We ran r2SCAN+rVV10 on a vacuum-separated HfO₂ (001) slab containing 6 cation layers and constructed from the monoclinic structure (space group P21/c) (2×1 cell, bare, doped with 1 Al for Hf and 1 interstitial H per 53 Å² cell, dopants in the second cation layer) (remark: not checked against measurements) and found that its Al doping energy ΔE with uptake of corundum Al2O3 and H₂O and release of m-HfO₂ is 0.521 eV per Al and its doping-induced change in the vacuum level difference (dopant-side surface minus opposite surface) is -0.26 eV.
When a free-standing (001) film of 6 cation layers cut from polar orthorhombic (Pca21) ZrO2 (polar axis c, 1×2 cell, with 2 × (OH⁻ added on the positive face and H⁺ added on the negative face), doped with 1 Al for Zr and 1 interstitial H per 53 Å² cell, dopants in the middle layers) is calculated with r2SCAN on r2SCAN+rVV10 geometries (remark: not checked against measurements), the Al doping energy ΔE with uptake of corundum Al2O3 and H₂O and release of m-ZrO₂ is 0.561 eV per Al.